Computed values

crystal	symmetry	method	result
Cs₃PrEr₂Te₆	C2/m, monoclinic	r²SCAN+rVV10	electron density-of-states effective mass 1.2 m_e; electron effective density of states (Nc) at 300 K 3.4e+19 per cm³; energy separation to the next conduction band 0.27 eV; hole effective mass mh* 0.54 m_e; mh* (DOS) 1.1 m_e; effective DOS Nv (T = 300 K) 2.7e+19 per cm³
C26H39Cl2N2O4Sc	C2	r²SCAN+rVV10	electron density-of-states effective mass 16 m_e; electron effective density of states (Nc) at 300 K 1.7e+21 per cm³; energy separation to the next conduction band 0.27 eV; hole effective mass mh* 30 m_e; mh* (DOS) 12 m_e; effective DOS Nv (T = 300 K) 1.1e+21 per cm³
CuSc₂(P₂O₇)₂	P2₁/c, monoclinic	DFT-r2SCAN	electron density-of-states effective mass 12 m_e; electron effective density of states (Nc) at 300 K 9.8e+20 per cm³; gap to the next-higher conduction band in the same spin channel 0.00 eV; ΔE from CBM to opposite-spin CBM 3.19 eV; hole effective mass mh* 7.9 m_e; mh* (DOS) 3.7 m_e
C₁₁H₁₂O₅	Cc, monoclinic	r²SCAN+rVV10	electron density-of-states effective mass 7.4 m_e; electron effective density of states (Nc) at 300 K 5e+20 per cm³; energy separation to the next conduction band 0.00 eV; hole effective mass mh* 13 m_e; mh* (DOS) 12 m_e; effective DOS Nv (T = 300 K) 1.1e+21 per cm³
Ag₂GeSiTe₄	Fmm2, orthorhombic	r²SCAN+rVV10	electron density-of-states effective mass 0.24 m_e; electron effective density of states (Nc) at 300 K 3e+18 per cm³; energy separation to the next conduction band 2.02 eV; hole effective mass mh* 0.40 m_e; mh* (DOS) 0.65 m_e; effective DOS Nv (T = 300 K) 1.3e+19 per cm³
C₈H₁₁Cl₂NPtSe	P1̄, triclinic	r²SCAN+rVV10	electron density-of-states effective mass 3.7 m_e; electron effective density of states (Nc) at 300 K 1.8e+20 per cm³; energy separation to the next conduction band 0.16 eV; mh* (DOS) 17 m_e; effective DOS Nv (T = 300 K) 1.7e+21 per cm³; VB1–VB2 splitting 0.21 eV
CsCuMnCl₅	C2/c, monoclinic	r²SCAN+U+rVV10	electron density-of-states effective mass 2.3 m_e; electron effective density of states (Nc) at 300 K 8.9e+19 per cm³; gap to the next-higher conduction band in the same spin channel 0.00 eV; ΔE from CBM to opposite-spin CBM 3.50 eV; hole effective mass mh* 1.4 m_e; mh* (DOS) 1.8 m_e
RbFe₃P₃O₈F₆	C2/c, monoclinic	r²SCAN+U	electron density-of-states effective mass 13 m_e; electron effective density of states (Nc) at 300 K 1.2e+21 per cm³; gap to the next-higher conduction band in the same spin channel 0.05 eV; mh* (DOS) 17 m_e; effective DOS Nv (T = 300 K) 1.7e+21 per cm³; energy offset ΔE to the next same-spin valence band 0.18 eV
K2Be2Si3O9	P21/c	DFT-r2SCAN	electron density-of-states effective mass 0.52 m_e; electron effective density of states (Nc) at 300 K 9.4e+18 per cm³; energy separation to the next conduction band 0.99 eV; hole effective mass mh* 12 m_e; mh* (DOS) 13 m_e; effective DOS Nv (T = 300 K) 1.2e+21 per cm³
Tl₂BrCl	P4/mmm, tetragonal	r²SCAN+rVV10	electron density-of-states effective mass 0.57 m_e; electron effective density of states (Nc) at 300 K 1.1e+19 per cm³; energy separation to the next conduction band 0.11 eV; hole effective mass mh* 0.41 m_e; mh* (DOS) 0.65 m_e; effective DOS Nv (T = 300 K) 1.3e+19 per cm³
C₁₂H₁₂ClCuN₅O₆	P1̄, triclinic	r²SCAN+rVV10	electron density-of-states effective mass 22 m_e; electron effective density of states (Nc) at 300 K 2.7e+21 per cm³; gap to the next-higher conduction band in the same spin channel 0.83 eV; mh* (DOS) 19 m_e; effective DOS Nv (T = 300 K) 2.1e+21 per cm³; energy offset ΔE to the next same-spin valence band 0.01 eV
RbIrSe₂	P3̄m1, trigonal	r²SCAN+rVV10	electron density-of-states effective mass 1.4 m_e; electron effective density of states (Nc) at 300 K 4.1e+19 per cm³; energy separation to the next conduction band 1.16 eV; hole effective mass mh* 0.97 m_e; mh* (DOS) 4.3 m_e; effective DOS Nv (T = 300 K) 2.2e+20 per cm³
TaMo2O8	Cm	r²SCAN+U	electron density-of-states effective mass 1.7 m_e; electron effective density of states (Nc) at 300 K 5.5e+19 per cm³; gap to the next-higher conduction band in the same spin channel 0.03 eV; hole effective mass mh* 3.2 m_e; mh* (DOS) 3.0 m_e; effective DOS Nv (T = 300 K) 1.3e+20 per cm³
Si₂BP	I4̄2d, tetragonal	DFT-r2SCAN	electron density-of-states effective mass 0.63 m_e; electron effective density of states (Nc) at 300 K 1.3e+19 per cm³; energy separation to the next conduction band 0.00 eV; hole effective mass mh* 0.34 m_e; mh* (DOS) 0.95 m_e; effective DOS Nv (T = 300 K) 2.3e+19 per cm³
KScIn2Cl6	R-3	r²SCAN+rVV10	electron density-of-states effective mass 8.1 m_e; electron effective density of states (Nc) at 300 K 5.8e+20 per cm³; energy separation to the next conduction band 0.00 eV; hole effective mass mh* 3.4 m_e; mh* (DOS) 4.3 m_e; effective DOS Nv (T = 300 K) 2.3e+20 per cm³
RbPuO₃	Pm3̄m, cubic	DFT-r2SCAN	electron density-of-states effective mass 44 m_e; electron effective density of states (Nc) at 300 K 7.4e+21 per cm³; gap to the next-higher conduction band in the same spin channel 0.17 eV; hole effective mass mh* 1.9 m_e; mh* (DOS) 4.6 m_e; effective DOS Nv (T = 300 K) 2.5e+20 per cm³
C4H10N8O8	P21/c	r²SCAN+rVV10	electron density-of-states effective mass 9.7 m_e; electron effective density of states (Nc) at 300 K 7.5e+20 per cm³; energy separation to the next conduction band 0.00 eV; hole effective mass mh* 4.2 m_e; mh* (DOS) 3.8 m_e; effective DOS Nv (T = 300 K) 1.8e+20 per cm³
CaCdO₂	P4/mmm, tetragonal	DFT-r2SCAN	electron density-of-states effective mass 0.21 m_e; electron effective density of states (Nc) at 300 K 2.5e+18 per cm³; energy separation to the next conduction band 3.65 eV; hole effective mass mh* 0.89 m_e; mh* (DOS) 2.9 m_e; effective DOS Nv (T = 300 K) 1.2e+20 per cm³
Li₂HP₃O₉	P1, triclinic	DFT-r2SCAN	electron density-of-states effective mass 0.59 m_e; electron effective density of states (Nc) at 300 K 1.1e+19 per cm³; energy separation to the next conduction band 1.35 eV; hole effective mass mh* 24 m_e; mh* (DOS) 22 m_e; effective DOS Nv (T = 300 K) 2.6e+21 per cm³
C10H6N2O4Se2	P21/c	r²SCAN+rVV10	electron density-of-states effective mass 11 m_e; electron effective density of states (Nc) at 300 K 8.6e+20 per cm³; energy separation to the next conduction band 0.00 eV; hole effective mass mh* 10 m_e; mh* (DOS) 15 m_e; effective DOS Nv (T = 300 K) 1.4e+21 per cm³
LiTlPuBr₆	P3̄1c, trigonal	r²SCAN+rVV10	electron density-of-states effective mass 15 m_e; electron effective density of states (Nc) at 300 K 1.5e+21 per cm³; gap to the next-higher conduction band in the same spin channel 0.00 eV; ΔE from CBM to opposite-spin CBM 1.17 eV; hole effective mass mh* 1.0 m_e; mh* (DOS) 0.62 m_e
Na2CuFeO4	P2/m	r²SCAN+U	electron density-of-states effective mass 5.9 m_e; electron effective density of states (Nc) at 300 K 3.6e+20 per cm³; gap to the next-higher conduction band in the same spin channel 0.52 eV; hole effective mass mh* 2.3 m_e; mh* (DOS) 4.2 m_e; effective DOS Nv (T = 300 K) 2.1e+20 per cm³
RaCo2(AsO4)2	R-3	r²SCAN+U	electron density-of-states effective mass 0.25 m_e; electron effective density of states (Nc) at 300 K 3.1e+18 per cm³; gap to the next-higher conduction band in the same spin channel 1.86 eV; ΔE from CBM to opposite-spin CBM 0.19 eV; hole effective mass mh* 15 m_e; mh* (DOS) 15 m_e
AuGaO₂	P6₃/mmc, hexagonal	DFT-r2SCAN	electron density-of-states effective mass 0.42 m_e; electron effective density of states (Nc) at 300 K 6.7e+18 per cm³; energy separation to the next conduction band 1.45 eV; hole effective mass mh* 0.67 m_e; mh* (DOS) 3.0 m_e; effective DOS Nv (T = 300 K) 1.3e+20 per cm³